DFT results

| Compound | Symmetry | System | Theory | Remark | Result |
|---|---|---|---|---|---|
| amorphous HfO$_2$ sandwiched between TaN(001) electrodes with 4.8 additional O atoms/nm² | - | Hf atom (bonded to 7 O at 2.02 to 2.49 Å; 2.4 Å from the defect's centre; 3.0 Å into the amorphous HfO2 from the electrode's outer plane) at an O vacancy (2.0 Å into the amorphous HfO2 from the electrode's outer plane) in a stack | PBEsol ΔSCF on r²SCAN geometries | atoms' shifts narrowly missed their lab check; one small model of the interface; the stack has a lower, rebuilt form; includes a wider rearrangement of the stack; atoms move off their sites; a lower structure may be missing; a final state screened by an electron from the metal, up to 1 eV under the poorly screened one; the frozen core made Hf's shifts 21% too large in test molecules | Hf 4f core-level shift (CLS) referenced to the same atom in the defect-free cell 0.12 eV; Hf 4f ΔBE, initial-state part (with defect minus without, same atom) 0.29 eV; final-state contribution to the Hf 4f core-level shift relative to the same atom without the defect -0.17 eV |
| m-HfO$_2$ | - | $\mathrm{W_{Hf}}$ defect, charge +2, atom: Hf with 7 O at 2.03 to 2.21 Å, 3.9 Å from the defect | PBEsol ΔSCF on r²SCAN geometries | such values missed their lab check, which had only other elements; the frozen core may make Hf's shifts 10 to 20% too large | Hf 4f core-level binding energy shift from the defect-free crystal 0.52 eV |
| zircon-type HfSiO$_4$ | - | $\mathrm{Va_{Hf}}$ defect, charge 0, atom: Hf with 7 O at 1.97 to 2.23 Å, 3.7 Å from the defect | r²SCAN ΔSCF | such values missed their lab check, which had only other elements; the frozen core may make Hf's shifts 10 to 20% too large | Hf 4f core-level binding energy shift from the defect-free crystal -0.31 eV; Hf 4f BE shift due to initial-state effects, relative to the perfect lattice -0.39 eV; final-state contribution to the Hf 4f core-level shift relative to the perfect crystal 0.08 eV |
| monoclinic HfZrO$_4$ | No. 7 | $\mathrm{N_{i}}$ defect, polar orthorhombic phase, Hf and Zr in alternate (001) planes, charge -3, on the O site with 2 Zr at 2.04 to 2.16 Å and 1 Hf at 2.13 Å, atom: Hf with 6 O at 2.04 to 2.37 Å and 1 N at 2.07 Å, 2.1 Å from the defect | r²SCAN ΔSCF | such values missed their lab check, which had only other elements; metastable, as the same atoms form a lower defect; the frozen core may make Hf's shifts 10 to 20% too large | Hf 4f core-level binding energy shift from the defect-free crystal -0.69 eV; Hf 4f BE shift due to initial-state effects, relative to the perfect lattice -0.54 eV; final-state contribution to the Hf 4f core-level shift relative to the perfect crystal -0.15 eV |
| monoclinic InGaZnO$_4$ | No. 10 | nearest-neighbor $\mathrm{Va_{Zn}}$–$\mathrm{Hf_{In}}$ pair, Ga and Zn ordered in rows, charge -1, on the In site with 6 O at 2.17 to 2.23 Å, atom: Hf with 7 O at 1.99 to 2.43 Å, part of the defect | r²SCAN ΔSCF | such values missed their lab check, which had only other elements; the frozen core may make Hf's shifts 10 to 20% too large | Hf 4f BE shift referenced to the hafnium-on-gallium defect with charge +1 -0.58 eV; initial-state contribution to the Hf 4f core-level shift relative to substitutional Hf on the Ga site in charge state +1 -0.51 eV; core-hole screening contribution to the Hf 4f binding-energy shift with respect to substitutional Hf_Ga with charge +1 -0.07 eV |
| HfO$_2$ (amorphous) on WSe$_2$ (monolayer) | - | Hf atom (bonded to 8 O at 1.93 to 2.74 Å; 1.9 Å from the defect's centre; 2.9 Å into the amorphous HfO2 from the interface) at an O dangling bond (backed by two Hf) (charge -1; 1.5 Å into the amorphous HfO2 from the interface) in a stack | r²SCAN ΔSCF on HSE06+D3(BJ) geometries | atoms' shifts narrowly missed their lab check; one small model of the interface; the frozen core made Hf's shifts 21% too large in test molecules | Hf 4f core-level shift (CLS) referenced to the same atom in the defect-free cell -0.57 eV |
| a-HfO$_2$ on a-In$_3$GaZn$_2$O$_8$ | - | Hf atom (bonded to 5 O at 1.95 to 2.15 Å and 1 F at 2.17 Å; bonded to the added F; 1.5 Å into the amorphous HfO2 from the interface) at an O vacancy with added F (charge +1; 0.6 Å into the amorphous In3GaZn2O8 from the interface) in a stack | HSE06 ΔSCF | atoms' shifts narrowly missed their lab check; one small model of the interface; includes a wider rearrangement of the stack; the frozen core made Hf's shifts 21% too large in test molecules | Hf 4f CLS vs. mean BE inside defect-free a-HfO$_2$ 0.14 eV |
| amorphous HfO2 between TiN(001) electrodes with 5.2 more O per nm² | - | Hf atom (bonded to 7 O at 2.02 to 2.54 Å; 3.4 Å into the amorphous HfO2 from the electrode's outer plane) in a stack | PBEsol ΔSCF on r²SCAN geometries | atoms' shifts narrowly missed their lab check; one small model of the interface; the stack has a lower, rebuilt form; the shift's zero is unsure by a few tenths of an eV; the frozen core made Hf's shifts 21% too large in test molecules | Hf 4f peak shift toward higher binding energy from the average position in a-HfO$_2$ at 3 to 5.5 Å from the metal surface 0.05 eV; Hf 4f ΔBE (initial state only, vs. the a-HfO$_2$ average taken 3–5.5 Å from the metal) 0.11 eV; final-state part of the Hf 4f CLS (vs. a-HfO$_2$ mean, 3–5.5 Å from the metal) -0.06 eV |
| a-HfO$_2$ on a-Al$_2$O$_3$ | - | Hf atom (bonded to 6 O at 1.99 to 2.71 Å; 3.6 Å from the defect's centre; 0.7 Å into the amorphous HfO2 from the interface) at an O vacancy (charge +2; 4.1 Å into the amorphous HfO2 from the interface) in a stack | PBEsol ΔSCF on HSE06 geometries | atoms' shifts narrowly missed their lab check; one small model of the interface; the frozen core made Hf's shifts 21% too large in test molecules | Hf 4f core-level shift (CLS) referenced to the same atom in the defect-free cell 0.74 eV; Hf 4f ΔBE, initial-state part (with defect minus without, same atom) 0.75 eV; final-state contribution to the Hf 4f core-level shift relative to the same atom without the defect -0.01 eV |
| (100)-oriented orthorhombic Hf$_{0.5}$Zr$_{0.5}$O$_2$ on amorphous SiO$_2$ | - | Hf atom (bonded to 6 O at 2.04 to 2.22 Å; 2.2 Å from the defect's centre; 1.5 Å into the orthorhombic Hf0.5Zr0.5O2 from the interface) at an O vacancy (charge +2; 0.4 Å into the orthorhombic Hf0.5Zr0.5O2 from the interface) in a stack | PBEsol ΔSCF on HSE06 geometries | atoms' shifts narrowly missed their lab check; one small model of the interface; the alloy is an ordered stand-in; atoms move off their sites; the frozen core made Hf's shifts 21% too large in test molecules | core-level Hf 4f binding-energy shift (relative to the mean line inside the orthorhombic Hf0.5Zr0.5O2 without the defect) 0.86 eV; initial-state part of the Hf 4f shift (relative to the mean line inside the orthorhombic Hf0.5Zr0.5O2 without the defect) 0.79 eV; final-state part of the Hf 4f CLS vs. the mean line in the interior of defect-free o-Hf$_{0.5}$Zr$_{0.5}$O$_2$ 0.07 eV |
| α-quartz SiO2 | P3221 | Hf on Si's site next to interstitial F, charge -1, atom: Hf with 4 O at 1.95 to 2.00 Å and 1 F at 2.00 Å, part of the defect | PBEsol ΔSCF on r²SCAN geometries | such values missed their lab check, which had only other elements; the frozen core may make Hf's shifts 10 to 20% too large | Hf 4f BE shift referenced to the hafnium-on-silicon defect with charge 0 -1.37 eV |
| a-HfO$_2$ on a-InGaZn$_4$O$_7$ | - | Hf atom (bonded to 5 O at 2.02 to 2.42 Å and 1 N at 2.16 Å; bonded to the added N; 0.3 Å into the amorphous HfO2 from the interface) at an O vacancy with added NH (charge 0; 1.2 Å into the amorphous InGaZn4O7 from the interface) in a stack | r²SCAN ΔSCF on HSE06 geometries | atoms' shifts narrowly missed their lab check; one small model of the interface; the frozen core made Hf's shifts 21% too large in test molecules | Hf 4f core-level shift (CLS) referenced to the same atom in the defect-free cell -0.10 eV |